* clean Mo(110), reaction MoO2Cl2 → MoO2Cl* + Cl* at a full inhibitor layer of thiophene (bound by thiophene → C4H4S*; 2.6 per nm²), less one molecule per cell,, 10 Pa gas pressure, 1.54 nm² cell: transition-state theory on rev-vdW-DF2//r2SCAN+rVV10 (remark: not checked against measurements; with estimated vibrations) log10 of the gross forward rate per site in s⁻¹ at 400 °C, not corrected for the reverse reaction 4.2
* (2×1) oxygen-covered W(110) surface (½ ML in threefold sites), reaction HfCp(NMe2)3 → Hf(C5H5)(NMe2)2* + NMe2* (HfCp(NMe2)3 = (cyclopentadienyl)tris(dimethylamido)hafnium), 10 Pa gas pressure, 1.13 nm² cell: transition-state theory on rev-vdW-DF2//r2SCAN+rVV10 (remark: this method missed its lab check on sticking probabilities; crowded by its periodic images; no saddle was found) log10 of the gross forward rate per site in s⁻¹ at 250 °C, not corrected for the reverse reaction 4.1